Formula	Space group	System	Functional	Remark	Result
rhombohedral IGZO	R3m	Li at the Zn position	r2SCAN with HSE06 band edges + a polaron self-interaction correction	the host's gap may be too narrow; the carriers probably lie mostly on the host's atoms; this method missed its lab check	transition level ε(1-/0) measured from the VBM 0.81 eV; transition level ε(1-/0) measured down from the CBM 2.21 eV
gas-phase dissociative ionization e⁻ + GeF4(thf) → GeF3(thf)⁺ + F + 2 e⁻	-	thf: tetrahydrofuran	r2SCAN-D4//ωB97X-D3(BJ)	not checked against measurements	thermochemical threshold at 0 K 11.95 eV
α-cristobalite SiO$_{2}$(101) surface with a single-silanol density of 4.9 nm⁻²	-	reaction O-SiMe3* + O3 → O-SiMe2(CH2-OOOH)* (oxidant's insertion; following O-H* + SiMe3(NMe2) → O-SiMe3* + HNMe2; the grafted Si is bonded to one O of the surface), surface cell area 1.63 nm²	rev-vdW-DF2//r2SCAN+rVV10	not checked against measurements	reactant adsorption energy (negative if bound) -0.28 eV; E(product) − E(separated reactants) -1.77 eV; E$_{rxn}$ at the most stable site found (product vs. separated reactants) -1.91 eV
otherwise H-covered Si(001)-2×1, with its top layer of Ge	-	band of the antisymmetric B-H stretch of BH2 bonded to two Ge (one mode per cell) at the reacting site after the step B2H6(g) → BH3* + BH3(g) (at the two atoms of one dimer (bare Ge and bare Ge)), 2.4 nm² supercell	rev-vdW-DF2	the product may have lower forms	band position (harmonic approximation) 2573 cm-1
individual Ru adatom on a one-atom-thick W overlayer lattice-matched to its Ru(0001) substrate	-	-	DFT (PBEsol)	not checked against measurements; the added element's arrangement is assumed	lowest hopping diffusion barrier 0.410 eV
monoclinic hafnium(IV) oxide	P2$_{1}$/c	pair made of H at an interstitial site and H at an interstitial site, net spin moment: 1 μB for charge +1, 0 μB for charge 0, metastable defect configuration for charge 0	DD-r2SCAN	one charge is never the lowest (negative U)	generalized coordinate change ΔQ, charge states +1/0 2.25 amu^½ Å; maximum atomic displacement between charge states +1 and 0 0.12 angstrom
the aqueous cleavage of the Si-C bond of SiF3-CH3 (a cluster model of a low-k organosilicate) by acid hydrolysis with H3O⁺	-	3 further explicit waters, etchant at 1 mol/L, associative path	LC-ωPBE-D3(BJ)/SMD//B3LYP-D4	this method missed its lab check; probably too high, as the hydronium must stay beside the bond	effective activation Gibbs energy at 25 °C (maximum rise above the lowest preceding minimum, reactants included) 182.0 kJ mol⁻¹; log10 k (Eyring, per bond, k in s⁻¹, 25 °C, 1 M etchant) -19.1
MoSi2	I4/mmm	Ti on Si's site	LAK + defect scattering theory	not checked against measurements; only the initial slope, as a whole at.% may add far less	average residual resistivity per at.% over crystal directions, dilute limit 13.6 μΩ cm per at.%
the reaction Ti(CH3)(NH3)Cl3* → Ti(CH3)(NH2)Cl3* + H* on N/Ti-terminated TiN(100)	-	-	RPBE//rev-vdW-DF2	-	activation barrier relative to the adsorbed reactant 1.46 eV
substitutional strontium at the Hf site in the 180° polarization domain wall lying on (100) in Pca2_1 HfO$_{2}$	-	tetragonal order parameter of equal sign on both sides, polar layers in registry, charge q = -2, defect at (0, 0, 0) referred to the nonpolar parent cell, 51 Å² of wall per defect	HSE06 on r2SCAN+rVV10 geometries	not checked against measurements; uncorrected for its images' field, which can attract the wall	absolute domain-to-domain energy difference of the defect 0.007 eV
wurtzite AlN	P63mc	N on Al's site, net spin 2 μB at charge -2 and 1 μB at charge -3, in a metastable form at charge -3	HSE06 hybrid DFT	such values missed their lab check	energy released on relaxing charge state -2 from the equilibrium geometry of charge state -3 to its own 1.25 eV; Huang–Rhys factor on the q = -2 potential energy surface, starting from the q = -3 structure 33; effective vibrational quantum ħΩ at charge -2 along the generalized coordinate Q between charge states -2 and -3 33 meV; energy released on relaxing charge state -3 from the equilibrium geometry of charge state -2 to its own 1.60 eV; Huang–Rhys factor on the q = -3 potential energy surface, starting from the q = -2 structure 22; effective vibrational quantum ħΩ at charge -3 along the generalized coordinate Q between charge states -2 and -3 69 meV
gaseous W(CO)2(NO)⁻	-	singlet, anion of: dicarbonyl(nitrosyl)tungsten	r2SCAN-D4//ωB97X-D3(BJ)	a ground state's spin is unsure	ΔE$_{elec}$(triplet − singlet) 0.06 eV